Calculated properties

Q: What does PET-OMAD-S (machine-learned potential) give for a substitutional scandium impurity at the calcium site (Sc_Ca) in tetragonal CaZnPtGe2 (No. 119) (1/5 substitution)?
A: The substitution energy E_sub is 0.35 eV.

Q: What does r2SCAN+D3(BJ)-ATM give for a substitutional tellurium impurity at the selenium site (Te_Se) (site 1 of 3) in monoclinic Nb2W2S5Se3 (No. 6) (1/6 substitution)?
A: The substitution energy E_sub is 0.91 eV.

Task: estimate the PET-OMat-S (machine-learned potential) result for Pd substituting for Cu in Rh2PtCuAl8 (C222) (1 in 4).
Answer: substitution energy E_sub -1.16 eV

Task: estimate the HSE06 result for a substitutional yttrium impurity at the zirconium site (Y_Zr) in tetragonal HfZrCu2Sn4 (No. 99) (1/4 substitution).
Answer: substitution energy E_sub -0.45 eV